Calculated properties

Within r²SCAN, a neutral Zr vacancy in tetragonal ZrTi4Fe5 in P4/mmm (40 atoms per supercell) (remark: doubtful: the result may have an error that comes from the set-up or the analysis) is found to have a mean outward NN displacement Δr around the defect of -0.009 Å.
Within HSE06, a neutral Cu interstitial in BaSrTe2 in R-3m (28-atom cell) is found to have a computed widest band gap in the vicinity of the Fermi level of 2.239 eV and a computed ε(lowest unoccupied) − ε(highest occupied) of 0.000 eV.
Within HSE06, a neutral S vacancy (site 2 of 2) in KTiS2 in R3m (28-atom cell, from the pure elements) (remark: doubtful: it includes the strain energy of another functional's geometry) is found to have a formation enthalpy of 2.95 eV.
Within LDA, a (100)-oriented surface of orthorhombic NaCa3Bi2H in Immm (9.2 Å thick) is found to have an IP of 2.97 eV.